DFT results

When PtMg$_2$ (#140) is calculated with DFT-LDA, the computed band gap is 0.0 eV.
When CsLiMnTe2 (I-4m2) (+0.8% biaxial strain in the (001) plane) is calculated with HSE06 hybrid DFT (remark: not the ground state), the lowest optical phonon at the zone centre (negative if imaginary) is 43.76 cm⁻¹.